DFT results

We ran r2SCAN molecular dynamics on a primary knock-on silicon atom in cubic Si (Fd3̄m) (T = 0 K, 144 atoms, CN = 4 (Si), initial velocity along [0.29 0 -1], 44° off the PKA→bonded neighbor vector, impact parameter b = 1.4 Å to Si 4.3 Å ahead) and found that its maximum PKA displacement at a recoil energy of 22.6 eV is 3.56 Å and its maximum PKA displacement at a recoil energy of 24.8 eV is 4.63 Å. When a primary knock-on oxygen atom in Al₂O₃ (corundum phase, site bonded to 4 aluminum atoms, 190-atom box at 0 K, knock-on in the [-0.77 -0.23 1 0.05] direction, 53° from head-on with a bonded neighbor, initial line of flight missing the oxygen atom 2.5 Å ahead by 0.6 Å) is calculated with r2SCAN molecular dynamics, the maximum PKA displacement at a recoil energy of 11.9 eV is 1.24 Å, the maximum PKA displacement at a recoil energy of 14.3 eV is 1.38 Å, the maximum PKA displacement at a recoil energy of 17.2 eV is 1.56 Å, the maximum PKA displacement at a recoil energy of 20.6 eV is 1.83 Å, the maximum PKA displacement at a recoil energy of 22.6 eV is 2.09 Å and the maximum PKA displacement at a recoil energy of 24.8 eV is 3.09 Å. We ran r2SCAN molecular dynamics on a primary knock-on magnesium atom in cubic MgO (Fm3̄m) (PKA bonded to 6 O, 184-atom supercell, T = 0 K, recoil about 3° off [111] and 52° from the direction to a bonded neighbor, impact parameter 0.2 Å with the O atom 3.6 Å ahead) and found that its maximum PKA displacement at a recoil energy of 11.9 eV is 1.79 Å, its maximum PKA displacement at a recoil energy of 14.3 eV is 1.95 Å, its maximum PKA displacement at a recoil energy of 17.2 eV is 2.09 Å, its maximum PKA displacement at a recoil energy of 20.6 eV is 2.21 Å, its maximum PKA displacement at a recoil energy of 24.8 eV is 2.33 Å and its maximum PKA displacement at a recoil energy of 29.7 eV is 2.44 Å.